DFT results

r2SCAN+rVV10 run on CH5SeSBr3 in P1 finished: electron effective mass m* = 0.21 mₑ
r2SCAN+U run on Li3Fe3CrO8 in C2/m finished: electron effective mass m* = 4.60 mₑ
DFT-r2SCAN run on CsPrP4O12 in P21 finished: electron effective mass m* = 0.58 mₑ
r2SCAN+rVV10 run on KMgAuTe2 in Cmme finished: electron effective mass m* = 0.50 mₑ
r2SCAN+rVV10 run on Ba2GeTe2Se2 in P21/m finished: electron effective mass m* = 0.61 mₑ
r2SCAN+rVV10 run on KYMgSe3 in Cmcm finished: electron effective mass m* = 0.60 mₑ
r2SCAN+rVV10 run on C12H12O4 in C2/m finished: electron effective mass m* = 5.00 mₑ
DFT-r2SCAN run on SrLaMgTaO6 in Pc finished: electron effective mass m* = 2.40 mₑ
DFT-r2SCAN run on LaNbO4 in I41/a finished: electron effective mass m* = 3.60 mₑ
r2SCAN+U+rVV10 run on Na2CuMnBr6 in P1 finished: electron effective mass m* = 29.00 mₑ
DFT-r2SCAN run on GeS in P212121 finished: electron effective mass m* = 0.36 mₑ
r2SCAN+U run on NaCrZr2F11 in C2/m finished: electron effective mass m* = 35.00 mₑ
DFT-r2SCAN run on TlYO3 in R-3 finished: electron effective mass m* = 0.41 mₑ
r2SCAN+rVV10 run on MgCl2·12H2O in P21/c finished: electron effective mass m* = 0.54 mₑ
r2SCAN+rVV10 run on SrY2S4 in Cmcm finished: electron effective mass m* = 0.55 mₑ
r2SCAN+U+rVV10 run on Rb2AgFeCl6 in Fm-3m finished: electron effective mass m* = 1.80 mₑ